HSE06, with r²SCAN's spin-orbit correction run on BaGeO6Te [P-6c2] finished: calculated energy gap of the photodiode's absorbing layer = 5.00 eV
HSE06, with r²SCAN's spin-orbit correction run on Bi2CaSe4 [R-3m] finished: calculated energy gap of the photodiode's absorbing layer = 0.61 eV